1. V5Si (Cmmm): r²SCAN ρλ along the worst axis 18.8 ×10⁻¹⁶ Ω m²